{"compound": "gas-phase ligand exchange between RuOF₄ and Zn(C₂H₅)₂ to form RuO(C₂H₅)F₃ and Zn(C₂H₅)F", "method": "PW6B95-D3(BJ)//ωB97X-D3(BJ) (ωB97X-V for some structures)", "remark": "not checked against measurements; a lower saddle may exist", "activation enthalpy at 298 K (from separated reactants, singlet path) [kJ/mol]": -26.2}
{"compound": "reaction AlH3(N(CH3)3)* → AlH2(N(CH3)3)* + H* on Al-terminated Al3Ti(110) precovered with 6.4 I per nm²", "system": "1.4 nm² cell", "method": "rev-vdW-DF2", "remark": "this method missed its lab check on clean surfaces' barriers; the layer has a lower arrangement that the search missed; it binds differently on the clean surface", "energy of the transition state less that on the clean surface, both relative to the gas [eV]": 0.33}
{"compound": "m-ZrO₂", "system": "(N_O–Ge_Zr) defect complex, charge 0, spin 1/2, on the O site with 3 Zr at a mean 2.09 Å, about C1 symmetry, nucleus: Zr with 6 O at 2.03 to 2.27 Å and 1 N at 2.28 Å, 2.28 Å from the atom with the most spin", "method": "HSE06", "remark": "this charge is never the stable one", "quadrupole coupling eQVzz/h of ⁹¹Zr [MHz]": 26.5, "field-gradient asymmetry η": 0.42, "net spin on the atom (in its Voronoi cell) [electrons]": -0.004, "net s spin on the atom (in its PAW sphere) [electrons]": -0.003, "net d spin on the atom (in its PAW sphere) [electrons]": -0.005}
{"compound": "ZrSiO₄ in non-crystalline form", "system": "reaction Si-O + NH3 → Si-NH2 + H-O of one molecule with one Si-O bond, at one 1.67 Å bond picked for a low transition state, with the attacked Si bonded to 4 O, and the leaving O to 1 Si and 2 Zr at angles of 98° and 105° to the bond", "method": "r2SCAN+rVV10", "remark": "not checked against measurements; a learned potential made the glass; other bonds change too; the search is unsure in glasses with a metal", "energy of the molecule beside the bond before it reacts (relative to the free gas and the empty glass) [eV]": -1.13}
{"compound": "P-4m2 Si₃Ge with 3.8×10²⁰ Te atoms/cm³ occupying 3.12% of the Ge positions", "system": "ordered alloy, periodic array of neutral dopants, at the undoped r2SCAN lattice, no spin-orbit coupling", "method": "LAK on r2SCAN geometries", "remark": "not checked against measurements", "Fermi level above the conduction band edge (undoped host with as many electrons in rigid bands) [eV]": 0.365, "density of states at the Fermi level (undoped host with as many electrons in rigid bands) [per eV per cm³]": 4.4e+21}
{"compound": "reaction HfCp(NH)Cl* → Hf(NH)Cl* + (Cp)* on Hf/N-terminated HfN(100)", "method": "optB88-vdW//rev-vdW-DF2", "remark": "the same calculation in rev-vdW-DF2 missed its lab check; the barrier may be too low, as DFT didn't follow the whole path; a much lower path may exist; DFT didn't follow the whole path", "activation barrier from the adsorbed reactant [eV]": 1.35}
{"compound": "gas-phase protolysis TaH3Cp2 + PH3 → TaH2(PH2)Cp2 + H2", "method": "r2SCAN-D4//ωB97X-D3(BJ)", "remark": "the same calculation in ωB97M-V missed its lab check on transition metals' reaction enthalpies", "reaction enthalpy at 298 K [kJ/mol]": -20.3}
{"compound": "monoclinic HfO₂", "space_group": "P2₁/c", "system": "(Ta_Hf–In_Hf) defect complex, charge -1, spin 1/2, about C1 symmetry, nucleus: Hf with 7 O at 2.05 to 2.25 Å, 3.43 Å from the atom with the most spin", "method": "r2SCAN on HSE06 geometries", "remark": "hardly checked against measurements for such a metal; the isotropic part lacks core polarization", "isotropic ¹⁷⁷Hf hyperfine coupling a [MHz]": 6.91, "axial ¹⁷⁷Hf hyperfine coupling b (A∥ = a + 2b) [MHz]": 0.37}
{"compound": "gas-phase dissociative ionization e⁻ + InCl(NEt2) → InCl + NEt2⁺ (rearranged) + 2 e⁻", "method": "CCSD(T)//ωB97X-D3(BJ)", "remark": "not checked against measurements", "thermochemical threshold energy at 0 K [eV]": 5.65}
{"compound": "Si(111), with one CH3 on each top Si atom", "system": "band of the Si-C stretch of CH3 bonded to Si (9 modes per cell), 1.2 nm² cell", "method": "r2SCAN+rVV10", "harmonic wavenumber (intensity-weighted mean) [cm-1]": 680, "harmonic wavenumber with D in place of H [cm-1]": 637}
{"compound": "Pd occupying Cu sites at the (211) twin boundary of θ-CuAl₂", "system": "one solute atom per 0.74 nm²", "method": "RPBE", "remark": "not checked against measurements", "Rice-Wang change in the work of separation per solute atom (negative if embrittling) (solute at its most stable site on either fracture surface) [eV]": -0.01}
{"compound": "Co", "space_group": "P6₃/mmc", "system": "in hydrostatic tension", "method": "RPBE", "hydrostatic tensile stress (at 0.8% mean linear strain) [GPa]": 4.39, "hydrostatic tensile stress (at 2% mean linear strain) [GPa]": 9.96, "hydrostatic tensile stress (at 4% mean linear strain) [GPa]": 17.2, "hydrostatic tensile stress (at 6% mean linear strain) [GPa]": 22.1}
{"compound": "the aqueous cleavage of the Zr-N bond of Zr(OH)3-NH2 (a cluster model of the oxidised surface of a nitride of Zr) by F⁻", "system": "3 further explicit waters, etchant at 1 mol/L, a path on which the metal first binds the new group", "method": "PBE0-D3(BJ)/SMD//B3LYP-D4", "remark": "this method missed its lab check; includes the metal's uptake of water; the metal may hold too few waters", "Gibbs energy of the first transition state relative to the separated reactants (Zr-F forms, 25 °C) [kJ/mol]": -34.3}
{"compound": "gas-phase ligand exchange between SnH₂Cl₂ and BH₃ to form SnH₃Cl and BH₂Cl", "method": "PBE0-D3(BJ)//ωB97X-D3(BJ)", "remark": "not checked against measurements", "activation enthalpy at 298 K (from separated reactants, singlet path) [kJ/mol]": -16.2}
{"compound": "gaseous Ge(OH)(Me-amd)", "system": "name: (N,N'-dimethylacetamidinato)(hydroxo)germanium", "method": "binary-encounter-Bethe (BEB) theory on G0W0 levels//ωB97X-D3(BJ)", "remark": "not checked against measurements", "electron-impact ionization rate coefficient (Maxwellian electrons, kT = 2 eV) [m³/s]": 8.1e-16, "electron-impact ionization rate coefficient (Maxwellian electrons, kT = 3 eV) [m³/s]": 5.4e-15, "electron-impact ionization rate coefficient (Maxwellian electrons, kT = 5 eV) [m³/s]": 3.1e-14, "electron-impact ionization rate coefficient (Maxwellian electrons, kT = 10 eV) [m³/s]": 1.5e-13}
{"compound": "reaction Ru(acac)2(CO)2* → Ru(acac)2(CO)* + CO* on Ru(0001) precovered with 5.0 CH3 per nm²", "system": "1.59 nm² cell, acac: acetylacetonate", "method": "harmonic transition-state theory on optB88-vdW//rev-vdW-DF2", "remark": "the same calculation in rev-vdW-DF2 missed its lab check on clean surfaces' barriers; any barrier to entering the layer is left out; may be too fast, as any rise to the separated fragments isn't counted", "log10 of the reaction probability per collision from the gas (300 °C, if the layer doesn't block it)": 0.0}
{"compound": "amorphous In-Ga-Zn oxide (In:Ga:Zn = 2:1:3)", "system": "Zn atom (bonded to 4 O; 2.36 Å from the defect) at interstitial H (charge +1; as a hydroxyl; nearest metals Zn at 2.4 Å, Zn at 2.5 Å, In at 2.5 Å, Ga at 2.7 Å and In at 2.7 Å)", "method": "LAK on r2SCAN geometries", "remark": "such values missed their lab check; a learned potential made the glass; includes a lasting rearrangement of the glass", "quadrupole coupling C_Q of ⁶⁷Zn [MHz]": -20.9}
{"compound": "4H-SiC", "system": "(Cᵢ–Sc_Si) defect complex, 4H polytype, charge +1, on the Si site with 4 C at 1.88 to 1.89 Å and the C site with 4 Si at 1.89 Å, atom: Si with 4 C at 1.84 to 1.88 Å, 2.6 Å from the defect", "method": "PBEsol ΔSCF on r2SCAN geometries", "remark": "such values missed their lab check; the frozen core may make Si's shifts 10 to 20% too large", "core-level Si 2p binding-energy shift (relative to the same site in the perfect crystal) [eV]": 0.67, "core-level Si 2p binding-energy shift (relative to the mean over Si's sites in the perfect crystal) [eV]": 0.69}
{"compound": "β-Ga₂O₃", "space_group": "C2/m", "system": "(Hᵢ–Zr_Ga) defect complex, charge 0, on the Ga site with 6 O at 1.94 to 2.07 Å, atom: O with 2 Ga at 1.86 Å and 1 Zr at 2.07 Å, 2.1 Å from the defect", "method": "HSE06 ΔSCF on r2SCAN geometries", "remark": "such values missed their lab check", "core-level O 1s binding-energy shift (relative to the same site in the perfect crystal) [eV]": 0.21, "core-level O 1s binding-energy shift (relative to the mean over O's sites in the perfect crystal) [eV]": 0.34}
{"compound": "Ge", "system": "(Sb_Ge–P_Ge) defect complex, in its lowest form at each charge", "method": "DD-r2SCAN", "lowest principal value of the elastic dipole (positive if it expands the crystal) (charge 0) [eV]": 1.4, "middle principal value of the elastic dipole (positive if it expands the crystal) (charge 0) [eV]": 1.4, "highest principal value of the elastic dipole (positive if it expands the crystal) (charge 0) [eV]": 10.1}
{"compound": "bare Mo(110)", "system": "band of the Si-H stretch of SiH bonded to four Mo (one mode per cell) at the reacting site after the step SiH2Cl* → SiH2* + Cl* (earlier: SiH2Cl2 dissociates at its bond to Cl), 1.1 nm² cell", "method": "PBEsol", "remark": "not checked against measurements; the product may have lower forms", "infrared intensity (per cell, field normal to the surface) [km/mol]": 27}
{"compound": "zircon-type HfSiO₄", "system": "(v_O–F_O) defect complex, charge -2, spin 1/2, about Cs symmetry, nucleus: Si with 4 O at 1.64 to 1.70 Å, 2.74 Å from the atom with the most spin", "method": "r2SCAN on HSE06 geometries", "net spin on the atom (in its Voronoi cell) [electrons]": -0.009}
{"compound": "alpha-quartz GeO₂", "space_group": "P3₁21", "system": "(v_O–C_O) defect complex, in the lowest form on its migration path", "method": "HSE06", "remark": "a rival form or path lies close; not checked against measurements", "lowest principal value of the elastic dipole (positive if it expands the crystal) (charge -2, Fermi level at the valence band top) [eV]": -8.6, "middle principal value of the elastic dipole (positive if it expands the crystal) (charge -2, Fermi level at the valence band top) [eV]": -6.6, "highest principal value of the elastic dipole (positive if it expands the crystal) (charge -2, Fermi level at the valence band top) [eV]": 3.4}
{"compound": "Si₃N₄ (amorphous, surface NH₂: 4.3 nm⁻², surface NH: 4.3 nm⁻²)", "system": "etch step (*N)3SiF + HF(g) → (*N)2SiF2 + *NH (HF breaking the Si-N back bond, with a neighbouring group of the surface as the proton's relay), at the Si that starts bonded to F at 1.61, N at 1.74, N at 1.74 and N at 1.75 Å, whose 1.74 Å bond breaks, 1.16 nm² cell", "method": "r2SCAN+rVV10", "remark": "a proton is already shared or passed in the adsorbed state; one patch of a glass that a learned potential made; one site of one small amorphous model; the saddle covers only a later part of the step; the surface is metastable, as it has a lower form", "zero-point correction to the activation barrier (from the adsorbed state) [eV]": -0.09}
{"compound": "the aqueous cleavage of the Si-Br bond of Si(SiH3)3-Br (a cluster model of silicon after a halogen's etch) by HF2⁻", "system": "1 further explicit water, etchant at 1 mol/L, associative path", "method": "r2SCAN-D4/SMD//B3LYP-D4", "remark": "this method missed its lab check; no saddle was found, so a constrained structure stands in for it; with so few waters the separated reactants lie too high, so the etchant seems too reactive", "Gibbs energy of the second transition state relative to the separated reactants (Si-Br breaks, 25 °C) [kJ/mol]": -3.4}
{"compound": "GaN", "system": "(Sc_Ga–B_Ga) defect complex, charge +1, spin 1/2, about Cs symmetry, nucleus: Sc with 4 N at 2.05 to 2.16 Å, part of the defect, 3.17 Å from the atom with the most spin", "method": "PBEsol on HSE06 geometries", "remark": "not checked against measurements", "quadrupole coupling eQVzz/h of ⁴⁵Sc [MHz]": -10.8}
{"compound": "AlCl₂F on the Al-terminated (101̄1) surface of Ni₂Al₃", "method": "detailed balance with unit sticking on RPBE//rev-vdW-DF2", "remark": "the same calculation in rev-vdW-DF2 missed its lab check on binding energies", "log10 of the desorption rate constant in s⁻¹ (200 °C)": -2.7, "log10 of the desorption rate constant in s⁻¹ (300 °C)": 0.7, "log10 of the desorption rate constant in s⁻¹ (400 °C)": 3.0}
{"compound": "regular Si atom (as a self-trapping site) near the interface of SiO2 on the polar faces of 4H-SiC", "system": "5.3 Å into the amorphous SiO2 from interface 2, the C face, (000-1), of 4H-SiC against SiO2, at a site bonded to 4 O", "method": "HISS", "remark": "one site in one model; shallow levels aren't counted", "stable charge across the gap of 4H-SiC [e]": 0.00}
{"compound": "splitting of chemisorbed MoOCl₃ into adsorbed MoCl₃ and an oxygen adatom on Si-terminated Mo₅Si₃(110)", "method": "harmonic transition-state theory on r2SCAN+rVV10//rev-vdW-DF2", "remark": "the same calculation in rev-vdW-DF2 missed its lab check on barriers; the barrier may be far too high, as the path may not begin at the reactant's lowest pose", "log10 of the backward rate constant in s⁻¹ (300 °C, per site at unit coverages)": -4.1, "log10 of the reaction probability per collision from the gas (300 °C)": 0.0}
{"compound": "[Ce(CH₄N₂O)(H₂O)₇]³⁺(aq)", "system": "dodecahedral, doublet, ligand bound by 1 carbonyl O; ligand, in any protonation state: urea", "method": "ωB97M-V/SMD//B3LYP-D4 with no outer waters", "Wiberg bond order from Ce to the ligand's carbonyl O": 0.46, "lowest Wiberg bond order from Ce to water": 0.28, "highest Wiberg bond order from Ce to water": 0.31}
{"compound": "Ag monomer at a close-packed step on Al(100)", "method": "transition-state theory on r2SCAN+rVV10", "remark": "this method missed its lab check on barriers", "rate per path of hopping along the step's foot (25 °C) [s⁻¹]": 390000, "rate per path of hopping along the step's foot (100 °C) [s⁻¹]": 9.5e+06, "rate per path of hopping along the step's foot (250 °C) [s⁻¹]": 3.6e+08, "rate per path of hopping along the step's foot (400 °C) [s⁻¹]": 2.7e+09}
{"compound": "hydroxyl-terminated wurtzite ZnO(0001) with bridging OH at a surface density of 5.6 nm⁻²", "system": "C atom (in C2H5O; bonded to 2 H, O and C) of the adsorbed product of the step OH* + EtOH → OEt* + H2O, coverage 0.92 per nm²", "method": "PBEsol ΔSCF on r2SCAN+rVV10 geometries", "remark": "not checked against measurements; the slab has an unscreened polarization field; the product may have lower forms", "core-level C 1s binding-energy shift (relative to C bonded to 2 H, O and C in gaseous EtOH) [eV]": -2.51}